DD-PBE0 on HSE06 geometries gives N on O's site next to a vacancy of O in hexagonal La2O3 in P-3m1 (charge 0, spin 1/2, on the O site with 6 La at a mean 2.73 Å and the O site with 4 La at a mean 2.39 Å, about Cs symmetry, nucleus: La with 6 O at 2.36 to 2.85 Å and 1 N at 2.41 Å, 5.49 Å from the atom with the most spin) (remark: the isotropic part lacks core polarization) an isotropic ¹³⁹La hyperfine coupling a of 13.5 MHz and an axial ¹³⁹La hyperfine coupling b (A∥ = a + 2b) of 0.15 MHz.